Simulation summary

According to rVV10, triclinic C$_{6}$H$_{2}$B$_{2}$Cl$_{2}$Se$_{4}$ (P-1, no. 2) (-3% biaxial strain in the (001) plane) has an energy relative to the unstrained cell of 1.311 meV/atom and a mean in-plane stress, positive in tension of -0.392 GPa.
At the HSE06 level, Ta7Cr (I4/mmm) shows an energy of formation of 0.18 eV/atom.
According to PBEsol+SOC, monoclinic C$_{14}$H$_{20}$CuF$_{12}$N$_{2}$O$_{2}$ (P2/c, no. 13) (at 1.5 GPa) has a largest spin moment on one atom of 0.526 μB and a largest orbital moment on one atom, in size of 0.020 μB.
According to LDA, tetragonal SrCuSb (P4/nmm, no. 129) has a volume of 23.9 Å³/atom.
According to optPBE-vdW, cubic ScNi$_{2}$ (Fd-3m, no. 227) has a bulk modulus of 139 GPa.
At the rev-vdW-DF2 level, HSbSe2 (C2/m) shows an energy of formation of -0.12 eV/atom.
At the GAM level, PbCoS2 (P4/nmm) (spins alternating (100) planes) (remark: doubtful) shows a largest spin moment on one atom of 0.721 μB.
According to evGW0@r²SCAN, hexagonal ordered Si$_{0.5}$Ge$_{0.5}$ (P-6m2, no. 187) (+0.75% biaxial strain in the (10-10) plane) has a calculated band gap of 0.92 eV. In the lab, Si0.5Ge0.5 (alloy, amorphous) shows an optical gap of 1.43 eV (film, hydrogenated a-Si,Ge:H, about 50 at.% Ge, magnetron sputtered, Tauc plot).
At the HSE06 level, Ti3Si5C8 (P3m1) (+1% biaxial strain in the (11-20) plane) shows a calculated smallest direct gap of 1.407 eV, an energy relative to the unstrained cell of 2.977 meV/atom and a mean in-plane stress, positive in tension of 4.364 GPa.
At the MS1 level, rhombohedral Cd$_{2}$Mg$_{5}$S$_{4}$Se$_{3}$ (R3m, no. 160) (remark: doubtful: it includes the strain energy of another functional's geometry) shows an energy of formation of -1.22 eV/atom.
At the PBEsol level, cubic La$_{3}$Cu$_{3}$Sb$_{4}$ (I-43d, no. 220) (+1.5% biaxial strain in the (110) plane) shows a median energy of the optical transitions of 2.041 eV, an energy relative to the unstrained cell of 5.268 meV/atom and a mean in-plane stress, positive in tension of 2.438 GPa.
According to SevenNet-l3i5 (machine-learned potential), orthorhombic Au$_{2}$GaGe$_{2}$ (Cmc2$_{1}$, no. 36) has a lowest optical phonon at the zone centre (negative if imaginary) of 24.16 cm⁻¹.
At the mBEEF level, orthorhombic RaAg$_{2}$SiTe$_{4}$ (I222, no. 23) shows a hole mass (harmonic mean over directions) of 0.315 m_e.
At the HSE06 level, AgAlS2 (Pna21) (+3% uniaxial strain along [001]) shows a lattice constant a of 6.572 Å, a lattice constant b of 7.950 Å, a lattice constant c of 6.652 Å, a density of 3.802 g/cm³, a mean distance to the nearest neighbour of 2.336 Å and a shortest distance from Ag to its first shell of neighbours of 2.568 Å. Measurements on unstrained AgAlS2 (chalcopyrite, I-42d) find a density of 3.94 g/cm³.
At the PBEsol level, orthorhombic Ag$_{2}$MnGaSe$_{4}$ (Fmm2, no. 42) shows a volume of 24.0 Å³/atom.
At the r²SCAN level, orthorhombic ordered Hf$_{1.5}$Ti$_{0.5}$Fe (Amm2, no. 38) shows a net moment of 0.39 μB/atom.